DFT results

Co2Pt2Ni7 in C2/m; PET-OMat-S (machine-learned potential); V/N: 11.8 Å³/atom
Sr2RhGa6, thin (10-10)-oriented layer, around 10 Å in thickness, indices relative to the ordered structure's axes, outermost Ga exchanged for Sn; vdW-DF-cx; workfunction: 2.70 eV
Tl5BiTe4, thin (110)-oriented layer, around 9 Å in thickness, indices relative to the ordered structure's axes, outermost Tl exchanged for In; HSE06 hybrid DFT; calculated E_g (direct): 1.197 eV
La3Cu2Zn7 in C2/m, (100) surface, 13.2 Å film; DFT (PBEsol); average DOS within approximately ±0.2 eV of the Fermi level: 0.630 states/eV per atom
Cs2CuAuCl2Br4 (100) surface in I4/mmm, 7.5 Å thick film; HSEsol; ionization energy: 6.74 eV
SrBi2O6 in P63/mcm, (10-11) surface, 6.6 Å film; HISS; CBM depth below vacuum: 5.37 eV
Ba4PdP2 in I-42d, point defect Co_{Pd}, substitution level 1/4; r2SCAN meta-GGA (remark: doubtful: the moment doesn't fit the electron count, so bands are partly filled on this k-mesh); total magnetization of the cell: 2.001 Bohr magnetons; largest on-site spin moment: 2.046 Bohr magnetons
Sr3PdGa3 in P-1, neutral point defect Va_{Pd}, 28-atom host supercell; vdW-DF3-opt2; average DOS within approximately ±0.4 eV of the Fermi level: 0.738 states/eV per atom
Sr2Ga3 in Cmcm, (001) surface, 10.8 Å film; DFT-LDA; average DOS within approximately ±0.2 eV of the Fermi level: 0.662 states/eV per atom
BaBi2O6 (10-11) surface in P-31m, 14.8 Å thick film; mBEEF (remark: doubtful: it includes the strain energy of another functional's geometry); γ_surf: 0.65 J/m²
SbSeCl in P21/m; rVV10; a-axis lattice constant: 6.046 Å; cell length b: 4.073 Å; cell length c: 7.050 Å
Zr4Ta2SiC4 in C2/m; AM05 (remark: doubtful: it includes the strain energy of another functional's geometry); formation enthalpy: -0.63 eV per atom
Ga2SSeTe (010) surface in Cc, 6.9 Å thick film; DFT-LDA (remark: doubtful: it includes the strain energy of another functional's geometry); γ_surf: 0.64 J/m²
GdAg2 in I4/mmm, (110) surface, 13.0 Å film; DFT (PBEsol); average DOS within approximately ±0.2 eV of the Fermi level: 1.062 states/eV per atom; near-E_F spin polarization: -40.95 %; largest on-site spin moment: 7.001 Bohr magnetons
NbWSi3C5 in P3m1, Ta substituting for Nb, 1 in 4; BLYP; average DOS within approximately ±0.4 eV of the Fermi level: 0.303 states/eV per atom
Ti2Ga3 (110) surface in P4/m, 17.6 Å thick film; HSE06 hybrid DFT; calculated energy gap: 0.00 eV